First-principles data

- α-cristobalite SiO2(101) with 4.9 single silanols per nm², Hf atom (in C7H17HfN2O2; bonded to 2 N and 2 O, and to 2 O of the surface) of the adsorbed product of the step O-Hf(NEtMe)3* + HCOOH → O-Hf(NEtMe)2(O2CH)* + HNEtMe (earlier: Hf(NEtMe)4 binds at O-H and loses NEtMe as HNEtMe), coverage 0.61 per nm²: r2SCAN+rVV10 (remark: the product may have lower forms) perpendicular height above the outermost heavy atom of the adsorbate-free substrate 1.3 Å